First-principles data

cerium tin oxide (CeSnO4) in #123, superlattice with a 1 + 1 repeat / HSE06 / computed VBM–CBM gap 2.07 eV